With r2SCAN+rVV10//rev-vdW-DF2, we obtain for the reaction Ni(EtCp)2(g) + 28 N2O(g) → Ni(s) + 14 CO2(g) + 9 H2(g) + 28 N2(g) (remark: this method missed its lab check, putting depositions too far uphill) an electronic energy of reaction of -65.21 eV, a reaction free energy at 200 °C with each gas at 1 bar of -82.55 eV, a reaction free energy at 300 °C with each gas at 1 bar of -85.57 eV and a reaction free energy at 400 °C with each gas at 1 bar of -88.66 eV.